Calculated properties

[PBEsol] In2AlN2P(010) slab (space group #44), 5.0 Å film: WF = 4.15 eV